Simulation summary

c-boron nitride, nitrogen vacancy next to beryllium replacing boron, charge -1, spin 1/2, about Cs symmetry, nucleus: B with 4 N at 1.54 to 1.57 Å, 2.48 Å from the atom with the most spin, mean of 2 alike
functional: PBEsol on HSE06 geometries
isotropic hyperfine parameter a for ¹¹B: 16.6 MHz
¹¹B anisotropic hyperfine constant b (A∥ = a + 2b): 1.61 MHz
nuclear quadrupole coupling constant of ¹¹B: -0.23 MHz
site spin magnetisation (Voronoi-cell integration): 0.018 electrons